Computed values

* cubic diamond (C), magnesium substitutional (Mg_C), 0 charge state, spin-1, near-C_3v symmetry: DD-PBE0 on HSE06 geometries N↑ − N↓ summed over all C atoms 1.88 electrons, N↑ − N↓ summed over all Mg atoms 0.13 electrons
* gaseous ZrCl4(NMe3)⁻, doublet, anion of: tetrachloro(trimethylamine)zirconium: ωB97X-D3(BJ) highest Hirshfeld-partitioned spin population at a single Cl center 0.06, Hirshfeld spin population on the trimethylamine ligand 0.04
* gas-phase DEA reaction OsI₃ + e⁻ → OsI₂ + I⁻: r2SCAN-D4//ωB97X-D3(BJ) (remark: not checked against measurements) 0 K thermochemical threshold energy -0.53 eV
* amorphous InGaZnO4 of low density (5.53 g/cm³), O atom (bonded to 1 In, 1 Ga and 1 Zn; 3.52 Å from the defect) at interstitial H (charge +1; as a hydroxyl; nearest metals Zn at 2.5 Å, Zn at 2.5 Å, In at 2.8 Å, Zn at 3.4 Å and In at 3.5 Å): r²SCAN (remark: not checked against measurements; a learned potential made the glass; without the cell's charged background, about 0.2 eV higher per unit of positive charge; with the core hole its sign may differ) initial-state O 1s binding energy relative to the average for oxygen in the defect-free film -0.10 eV, O 1s binding energy shift without final-state effects, relative to the same atom in the absence of the defect 0.12 eV